First-principles data

* β-plumbous oxide [Pbcm, No. 57]: AK13 E_onset (α = 10 μm⁻¹) 3.521 eV, 589 nm reflectivity 18.01 %, index of refraction n for 589 nm light 2.474, extinction coefficient κ (λ = 589 nm) 0.000, index of refraction n for 193 nm light 2.060, extinction coefficient κ (λ = 193 nm) 1.433; vs experimental value: refractive index 2.61 (massicot, at 589 nm)
* Ca4HfPtO8 [P2/m, No. 10]: HSE06 E_onset (α = 10 μm⁻¹) 5.035 eV, 589 nm reflectivity 11.75 %, index of refraction n for 589 nm light 2.043, extinction coefficient κ (λ = 589 nm) 0.000, index of refraction n for 193 nm light 2.249, extinction coefficient κ (λ = 193 nm) 0.793
* Cs6BiSbSe6 [R3m, No. 160], on the lattice of Cs6BiSbTe6: PBEsol E_onset (α = 10 μm⁻¹) 2.404 eV, 589 nm reflectivity 21.66 %, index of refraction n for 589 nm light 2.736, extinction coefficient κ (λ = 589 nm) 0.116, index of refraction n for 193 nm light 1.345, extinction coefficient κ (λ = 193 nm) 1.370
* GeGaF5 [C2/c], on the lattice of SnGaF5: HSE06 E_onset (α = 10 μm⁻¹) 5.829 eV, 589 nm reflectivity 5.452 %, index of refraction n for 589 nm light 1.609, extinction coefficient κ (λ = 589 nm) 0.000, index of refraction n for 193 nm light 2.174, extinction coefficient κ (λ = 193 nm) 0.783
* Ca3Sn2GeF18 [R32]: PBEsol E_onset (α = 10 μm⁻¹) 6.451 eV, 589 nm reflectivity 3.741 %, index of refraction n for 589 nm light 1.480, extinction coefficient κ (λ = 589 nm) 0.000, index of refraction n for 193 nm light 1.746, extinction coefficient κ (λ = 193 nm) 0.144
* AgH2OCl [Pmma, No. 51], +2% biaxial strain in the (001) plane: HSE06 E_onset (α = 10 μm⁻¹) 5.155 eV, 589 nm reflectivity 7.915 %, index of refraction n for 589 nm light 1.783, extinction coefficient κ (λ = 589 nm) 0.000, index of refraction n for 193 nm light 1.905, extinction coefficient κ (λ = 193 nm) 0.495
* InLuGe2O7 [C2/m, No. 12]: r2SCAN E_onset (α = 10 μm⁻¹) 4.884 eV, 589 nm reflectivity 9.448 %, index of refraction n for 589 nm light 1.888, extinction coefficient κ (λ = 589 nm) 0.000, index of refraction n for 193 nm light 2.185, extinction coefficient κ (λ = 193 nm) 0.437
* C5N4 [R3c, No. 161], +2% biaxial strain in the (11-20) plane: rev-vdW-DF2 E_onset (α = 10 μm⁻¹) 5.963 eV, 589 nm reflectivity 8.074 %, index of refraction n for 589 nm light 1.794, extinction coefficient κ (λ = 589 nm) 0.000, index of refraction n for 193 nm light 3.185, extinction coefficient κ (λ = 193 nm) 0.733
* LiBa4Nb3O12 [Im-3m, No. 229]: HSE06 E_onset (α = 10 μm⁻¹) 4.472 eV, 589 nm reflectivity 13.20 %, index of refraction n for 589 nm light 2.141, extinction coefficient κ (λ = 589 nm) 0.000, index of refraction n for 193 nm light 2.533, extinction coefficient κ (λ = 193 nm) 1.182
* thortveitite-type scandium digermanate, at 6 GPa: HSE06 E_onset (α = 10 μm⁻¹) 7.111 eV, 589 nm reflectivity 7.896 %, index of refraction n for 589 nm light 1.782, extinction coefficient κ (λ = 589 nm) 0.000, index of refraction n for 193 nm light 2.128, extinction coefficient κ (λ = 193 nm) 0.000; vs experimental value: Sc2Ge2O7 (C2/m) at ambient pressure: refractive index 1.847
* KInS2 [Pccn], on the lattice of AgInS2: r2SCAN (remark: doubtful: a control may not isolate what it is meant to, or may not be quite as described) E_onset (α = 10 μm⁻¹) 3.521 eV, 589 nm reflectivity 18.49 %, index of refraction n for 589 nm light 2.509, extinction coefficient κ (λ = 589 nm) 0.018, index of refraction n for 193 nm light 2.145, extinction coefficient κ (λ = 193 nm) 1.597
* Sb2STe2 [P2/m, No. 10], -1% uniaxial strain along [010]: r2SCAN+D3(BJ) E_onset (α = 10 μm⁻¹) 0.931 eV, 589 nm reflectivity 61.22 %, index of refraction n for 589 nm light 5.063, extinction coefficient κ (λ = 589 nm) 3.933, index of refraction n for 193 nm light 1.008, extinction coefficient κ (λ = 193 nm) 1.603
* CaGaNO [Pca21, No. 29]: HSE06 E_onset (α = 10 μm⁻¹) 4.859 eV, index of refraction n for 589 nm light 2.038, index of refraction n for 193 nm light 2.415, extinction coefficient κ (λ = 193 nm) 0.609
* Sr3MoO6 [C2/m, No. 12], at 20 GPa: PBEsol E_onset (α = 10 μm⁻¹) 3.008 eV, 589 nm reflectivity 17.55 %, index of refraction n for 589 nm light 2.442, extinction coefficient κ (λ = 589 nm) 0.000, index of refraction n for 193 nm light 2.052, extinction coefficient κ (λ = 193 nm) 0.110
* AuAlSnSe4 [I-4, No. 82]: mBJ E_onset (α = 10 μm⁻¹) 1.856 eV, 589 nm reflectivity 26.98 %, index of refraction n for 589 nm light 2.813, extinction coefficient κ (λ = 589 nm) 0.933, index of refraction n for 193 nm light 2.280, extinction coefficient κ (λ = 193 nm) 1.571
* AgSbF4 [P4/mmm, No. 123]: HSE06 E_onset (α = 10 μm⁻¹) 5.430 eV, 589 nm reflectivity 7.350 %, index of refraction n for 589 nm light 1.744, extinction coefficient κ (λ = 589 nm) 0.000, index of refraction n for 193 nm light 1.925, extinction coefficient κ (λ = 193 nm) 0.860
* KNbO3 (potassium metaniobate) [Pm-3m, No. 221], +2% uniaxial strain along [001]: HSE06 E_onset (α = 10 μm⁻¹) 3.664 eV, 589 nm reflectivity 15.24 %, index of refraction n for 589 nm light 2.280, extinction coefficient κ (λ = 589 nm) 0.000, index of refraction n for 193 nm light 2.153, extinction coefficient κ (λ = 193 nm) 1.312; vs experimental value: unstrained KNbO3 (Amm2): refractive index 2.33 (at 633 nm)
* KLa2NbO6 [R3, No. 146]: TASK E_onset (α = 10 μm⁻¹) 4.975 eV, 589 nm reflectivity 10.37 %, index of refraction n for 589 nm light 1.950, extinction coefficient κ (λ = 589 nm) 0.000, index of refraction n for 193 nm light 1.949, extinction coefficient κ (λ = 193 nm) 0.740
* AuTlI4 [C2/m, No. 12], at 0.5 GPa: r2SCAN E_onset (α = 10 μm⁻¹) 1.264 eV, 589 nm reflectivity 23.68 %, index of refraction n for 589 nm light 1.959, extinction coefficient κ (λ = 589 nm) 1.230, index of refraction n for 193 nm light 1.514, extinction coefficient κ (λ = 193 nm) 1.450
* CaTiP2O8 [C2/m, No. 12], +1.2% biaxial strain in the (100) plane: CAM-B3LYP E_onset (α = 10 μm⁻¹) 7.747 eV, 589 nm reflectivity 5.958 %, index of refraction n for 589 nm light 1.646, extinction coefficient κ (λ = 589 nm) 0.000, index of refraction n for 193 nm light 1.839, extinction coefficient κ (λ = 193 nm) 0.000
* Mg4HgS5 [R-3m, No. 166]: B3PW91 E_onset (α = 10 μm⁻¹) 3.916 eV, 589 nm reflectivity 18.33 %, index of refraction n for 589 nm light 2.497, extinction coefficient κ (λ = 589 nm) 0.000, index of refraction n for 193 nm light 3.269, extinction coefficient κ (λ = 193 nm) 0.924
* MgSnSSe [P63mc, No. 186]: rev-vdW-DF2 E_onset (α = 10 μm⁻¹) 2.197 eV, 589 nm reflectivity 33.23 %, index of refraction n for 589 nm light 3.694, extinction coefficient κ (λ = 589 nm) 0.309, index of refraction n for 193 nm light 1.638, extinction coefficient κ (λ = 193 nm) 1.711
* B3N2P [Fmm2]: BEEF-vdW E_onset (α = 10 μm⁻¹) 2.342 eV, 589 nm reflectivity 28.80 %, index of refraction n for 589 nm light 3.317, extinction coefficient κ (λ = 589 nm) 0.026, index of refraction n for 193 nm light 1.716, extinction coefficient κ (λ = 193 nm) 0.768
* Al3GaO4 [C2, No. 5], -2% biaxial strain in the (001) plane: HSE06 E_onset (α = 10 μm⁻¹) 3.557 eV, 589 nm reflectivity 11.23 %, index of refraction n for 589 nm light 2.008, extinction coefficient κ (λ = 589 nm) 0.000, index of refraction n for 193 nm light 1.806, extinction coefficient κ (λ = 193 nm) 0.706
* AgVO3 [C2/m]: r2SCAN E_onset (α = 10 μm⁻¹) 2.344 eV, extinction coefficient κ (λ = 589 nm) 0.086, index of refraction n for 193 nm light 1.910
* CO2 (carbon dioxide) [R-3c, No. 167], at 1 GPa: HSE06+D3 E_onset (α = 10 μm⁻¹) 9.843 eV, 589 nm reflectivity 3.684 %, index of refraction n for 589 nm light 1.475, extinction coefficient κ (λ = 589 nm) 0.000, index of refraction n for 193 nm light 1.599, extinction coefficient κ (λ = 193 nm) 0.000; vs experimental value: CO2 (solid, Pa-3) at ambient pressure: refractive index 1.41 (at 589 nm)
* RbIBr6 [R-3m, No. 166]: LAK (remark: doubtful: it relaxed to a cell whose proportions differ from the given one's by over 8%) E_onset (α = 10 μm⁻¹) 1.379 eV, 589 nm reflectivity 45.63 %, index of refraction n for 589 nm light 2.367, extinction coefficient κ (λ = 589 nm) 2.465, index of refraction n for 193 nm light 1.816, extinction coefficient κ (λ = 193 nm) 0.423
* CdMg3O4 [Pmm2, No. 25]: mBJ E_onset (α = 10 μm⁻¹) 4.636 eV, 589 nm reflectivity 5.856 %, index of refraction n for 589 nm light 1.639, extinction coefficient κ (λ = 589 nm) 0.000, index of refraction n for 193 nm light 1.639, extinction coefficient κ (λ = 193 nm) 0.255
* Mg3BN3 (magnesium boronitride) [P4/mmm, No. 123], +2% biaxial strain in the (001) plane, other dimensions held: PBEsol E_onset (α = 10 μm⁻¹) 3.279 eV, 589 nm reflectivity 16.22 %, index of refraction n for 589 nm light 2.341, extinction coefficient κ (λ = 589 nm) 0.121, index of refraction n for 193 nm light 2.292, extinction coefficient κ (λ = 193 nm) 1.007
* Mg4SSe2Te [Aem2]: BLYP E_onset (α = 10 μm⁻¹) 3.691 eV, 589 nm reflectivity 17.65 %, index of refraction n for 589 nm light 2.449, extinction coefficient κ (λ = 589 nm) 0.034, index of refraction n for 193 nm light 1.904, extinction coefficient κ (λ = 193 nm) 1.742
* Sr2HfPtO6 [Fm-3m, No. 225], at 5 GPa: PBEsol E_onset (α = 10 μm⁻¹) 4.225 eV, 589 nm reflectivity 16.25 %, index of refraction n for 589 nm light 2.351, extinction coefficient κ (λ = 589 nm) 0.001, index of refraction n for 193 nm light 2.842, extinction coefficient κ (λ = 193 nm) 1.486
* K5H4Cl [R-3m, No. 166]: r2SCAN E_onset (α = 10 μm⁻¹) 4.156 eV, 589 nm reflectivity 6.072 %, index of refraction n for 589 nm light 1.654, extinction coefficient κ (λ = 589 nm) 0.000, index of refraction n for 193 nm light 1.036, extinction coefficient κ (λ = 193 nm) 0.598